{"compound": "bare Si(001) slab with the (2×1) reconstruction", "system": "band of the antisymmetric Ge-H stretch of GeH2 bonded to Ge (one mode per cell) at the reacting site after the step Ge2H6(g) → Ge2H5* + H* (at neighbouring atoms of two dimers in one row (bare Si and bare Si)), cell area 2.4 nm²", "method": "r2SCAN+rVV10", "remark": "not checked against measurements; the product may have lower forms", "per-cell infrared absorption intensity for light polarized normal to the surface [km/mol]": 0.8}
{"compound": "hydroxyl-terminated monoclinic HfO2(-111) with 2.3 terminal and 2.3 bridged OH per nm²", "system": "band of the Ta-Cl stretch of Cl bonded to Ta (one mode per cell) at the reacting site after the step O-H* + TaCl5 → O-TaCl4* + HCl, cell area 1.3 nm²", "method": "DFT (PBEsol)", "remark": "not checked against measurements; the product may have lower forms", "per-cell infrared absorption intensity for light polarized normal to the surface [km/mol]": 36}
{"compound": "hydroxylated (101) face of α-cristobalite SiO2 with 4.9 OH nm⁻² present as single silanols", "system": "band of the symmetric Si-C stretch of CH3 bonded to Si (mixed with the symmetric Si-O stretch of O bonded to two Si; one mode per cell) at the reacting site before the step O-SiMe3* + MoO2Cl2 → O-MoO2Cl* + SiMe3Cl (earlier: SiMe3(NMe2) binds at O-H and loses NMe2 as HNMe2), cell area 1.6 nm²", "method": "DFT (PBEsol)", "remark": "not checked against measurements; less sure, as it couples to atoms that were held", "per-cell infrared absorption intensity for light polarized normal to the surface [km/mol]": 5.0}
{"compound": "OH/H-terminated AlN(10-10) (one OH on each surface Al, one H on each surface N)", "system": "band of the torsion of CH3 bonded to N (mixed with the skeletal bend at Hf bonded to three N and two O; 3 modes per cell) at the reacting site after the step O-H* + Hf(NMe2)4 → O-Hf(NMe2)3* + HNMe2, cell area 0.9 nm²", "method": "rev-vdW-DF2", "remark": "not checked against measurements; the product may have lower forms; less sure, as it couples to atoms that were held", "per-cell infrared absorption intensity for light polarized normal to the surface [km/mol]": 12}
{"compound": "amorphous InGaZnO4 with a surface OH density of 6.9 nm⁻²", "system": "band of the Zn-O stretch of O bonded to two Ga and two Zn (mixed with the Zn-C stretch of CH2 bonded to C and Zn; one mode per cell) at the reacting site before the step O-H* + O-ZnEt* → (O)2Zn* + C2H6 (earlier: ZnEt2 binds at O-H and loses Et as C2H6), cell area 1.2 nm²", "method": "DFT (PBEsol)", "remark": "not checked against measurements; one small patch, and a learned potential made the glass; rough, from few k-points", "IR intensity per cell summed over both in-plane directions [km/mol]": 89}
{"compound": "pristine Rh(111) slab", "system": "band of the umbrella of CH3 bonded to O (one mode per cell) at the reacting site before the step OMe* + H* → MeOH (earlier: MeOH dissociates at a bond to H), cell area 1.0 nm²", "method": "r2SCAN+rVV10", "remark": "not checked against measurements", "per-cell infrared absorption intensity for light polarized normal to the surface [km/mol]": 0.1}
{"compound": "bare InP(110)", "system": "band of the umbrella of CH3 bonded to Si (3 modes per cell) at the reacting site after the step SiMe3(NMe2) → SiMe3* + NMe2*, 1.5 nm² cell", "method": "rev-vdW-DF2", "remark": "not checked against measurements; the product may have lower forms", "per-cell infrared absorption intensity for light polarized normal to the surface [km/mol]": 8.2}
{"compound": "O/Mo(110) (2×1), 0.5 ML in threefold hollow sites", "system": "band of the in-plane vibration of H bonded to three Mo (mixed with the up-and-down vibration of H bonded to three Mo; the higher in wavenumber of 2 such; one mode per cell) at the reacting site after the step N2H4 → NHNH2* + H* (N2H4 dissociates at a bond to H), cell area 1.1 nm²", "method": "r2SCAN+rVV10", "remark": "not checked against measurements; the product may have lower forms", "per-cell infrared absorption intensity for light polarized normal to the surface [km/mol]": 0.9}
{"compound": "β-Si3N4(0001) with 6.0 NH2 and 6.0 NH per nm²", "system": "band of the Si-N stretch of NH2 bonded to Si (2 modes per cell) at the reacting site before the step N-H* + SiMe2(NMe2)2 → N-SiMe2(NMe2)* + HNMe2, 1.5 nm² cell", "method": "DFT (PBEsol)", "remark": "not checked against measurements; rough, from few k-points", "IR intensity per cell summed over both in-plane directions [km/mol]": 200}
{"compound": "bare Ge(100), with buckled dimers (p(2×2))", "system": "band of the rock of CH3 bonded to N (mixed with the antisymmetric N-C stretch of CH3 bonded to N; the 4th highest in wavenumber of 4 such; one mode per cell) at the reacting site after the step SiMe3(NMe2) → SiMe3* + NMe2*, 1.3 nm² cell", "method": "DFT (PBEsol)", "remark": "not checked against measurements; the product may have lower forms", "per-cell infrared absorption intensity for light polarized normal to the surface [km/mol]": 0.1}
{"compound": "hydroxylated α-Al2O3(0001), with 15.3 bridging OH per nm²", "system": "band of the Al-O stretch of OH bonded to two Al (one mode per cell) at the reacting site after the step O-H* + SiMe2(NMe2)2 → O-SiMe2(NMe2)* + HNMe2, 1.4 nm² cell", "method": "rev-vdW-DF2", "remark": "not checked against measurements; the product may have lower forms; less sure, as it couples to atoms that were held", "per-cell infrared absorption intensity for light polarized normal to the surface [km/mol]": 24}
{"compound": "pristine W(110) slab", "system": "band of the antisymmetric C-H stretch of CH3 bonded to N (mixed with the C-H stretch of CH3 bonded to Si and W; 2 modes per cell) at the reacting site after the step SiMe3(NMe2) → SiMe3* + NMe2*, cell area 1.1 nm²", "method": "rev-vdW-DF2", "remark": "not checked against measurements; the product may have lower forms", "per-cell infrared absorption intensity for light polarized normal to the surface [km/mol]": 2.4}